## tetragonal CoInSn$_{2}$ (I4/mmm, No. 139)
r2SCAN results
computed energy band gap: 0.00 eV